Q: What does r2SCAN+rVV10 give for C12H16N2O12 (space group P-1)?
A: The hole mass (at 18° from a) is 24 m_e and the hole mass (at 11° from [1−1−1]) is 46 m_e.

Q: What does r2SCAN give for AuCaSrBa2 (space group P4/mmm)?
A: The formation energy is -0.31 eV/atom.

Task: estimate the r2SCAN result for NpInBaO6 (space group P-31c).
Answer: formation energy -2.55 eV/atom

Task: estimate the r2SCAN+U result for Zn3Fe2Al4O12 (space group C2/m).
Answer: energy above hull 11 meV/atom and density 4.87 g/cm³